sodium cuprate(III) (space group Cmcm, No. 63); r2SCAN+U; compression modulus 56 GPa
calcium pyrovanadate (space group P-1, No. 2); r²SCAN; compression modulus 76 GPa
Pd<sub>3</sub>Ni<sub>3</sub>Mo<sub>2</sub>W (space group Pmmn, No. 59); r²SCAN; compression modulus 252 GPa
sodium bismuth sulfide (space group Fdd2, No. 43); r2SCAN+rVV10; compression modulus 34 GPa
W<sub>6</sub>La<sub>2</sub>BaSi<sub>6</sub>C<sub>3</sub> (space group P4/mmm, No. 123); r²SCAN; compression modulus 156 GPa
lithium gallium telluride (space group Pna2<sub>1</sub>, No. 33); r²SCAN; compression modulus 29 GPa
Zn<sub>2</sub>Na<sub>3</sub>SbO<sub>6</sub> (space group C2/m, No. 12); r²SCAN; compression modulus 113 GPa
Ti<sub>3</sub>Ba<sub>6</sub>Te<sub>2</sub>O<sub>18</sub> (space group Immm, No. 71); r²SCAN; compression modulus 115 GPa
Ru<sub>3</sub>TaLa<sub>2</sub> (space group R-3m, No. 166); r2SCAN+rVV10; compression modulus 134 GPa
Cs2CaP2S6 (space group P21/c); r2SCAN+rVV10; compression modulus 18 GPa
Ag3Mg2AsO6 (space group C2/m); r²SCAN; compression modulus 133 GPa
(As4S5)(S8)3 (space group P1); r2SCAN+rVV10; compression modulus 8 GPa